{"compound": "GaInS2Se", "space_group": "Cm, No. 8", "method": "DFT (r2SCAN)", "transverse speed of sound in a polycrystal [km/s]": 1.942, "elastic Debye temperature [K]": 219.7}